First-principles data

At the optPBE-vdW level, Al$_2$Pt$_3$Zr (space group P6$_3$/mmc) shows an electronic density of states near the Fermi level (within about 0.4 eV) of 0.433 states/eV per atom.